Calculated properties

Fe (space group Im-3m), in tension along [110], other stresses relaxed by DFT-PBEsol (remark: not checked against measurements; approximate; only a few wavevectors were tested) → true stress at the first instability (an elastic one) 29.8 GPa, engineering tensile strain at the first instability 14.7 %